Computed values

- lead dichloride (PbCl2), two-dimensional crystal, bilayer, 0° twist, Cl atop Cl: HSE06@PBE calculated minimum vertical band gap 4.414 eV